{"compound": "gas-phase reaction TiF4(PMe3) → TiF4 + PMe3", "method": "a collision-limit estimate on r2SCAN-D4//PBE0-D3(BJ)", "remark": "not checked against measurements", "log10 of an upper bound on the high-pressure rate constant in s⁻¹ (200 °C)": 10.3, "log10 of an upper bound on the high-pressure rate constant in s⁻¹ (300 °C)": 11.6, "log10 of an upper bound on the high-pressure rate constant in s⁻¹ (400 °C)": 12.5}
{"compound": "gas-phase reaction Si(nPr)4 → Si(nPr)3 + nPr", "method": "a collision-limit estimate on CCSD(T)//PBE0-D3(BJ)", "remark": "not checked against measurements", "log10 of an upper bound on the high-pressure rate constant in s⁻¹ (200 °C)": -19.7, "log10 of an upper bound on the high-pressure rate constant in s⁻¹ (300 °C)": -12.6, "log10 of an upper bound on the high-pressure rate constant in s⁻¹ (400 °C)": -7.5}
{"compound": "gas-phase reaction GeBr3 → GeBr2 + Br", "method": "a collision-limit estimate on ωB97M(2)//PBE0-D3(BJ)", "remark": "not checked against measurements", "log10 of an upper bound on the high-pressure rate constant in s⁻¹ (200 °C)": 1.0, "log10 of an upper bound on the high-pressure rate constant in s⁻¹ (300 °C)": 3.6, "log10 of an upper bound on the high-pressure rate constant in s⁻¹ (400 °C)": 5.5}
{"compound": "the gas-phase reaction MnI → Mn + I", "method": "a collision-limit estimate on PBE0-D3(BJ)", "remark": "not checked against measurements", "log10 of an upper bound on the high-pressure rate constant in s⁻¹ (200 °C)": -12.8, "log10 of an upper bound on the high-pressure rate constant in s⁻¹ (300 °C)": -8.1, "log10 of an upper bound on the high-pressure rate constant in s⁻¹ (400 °C)": -4.9}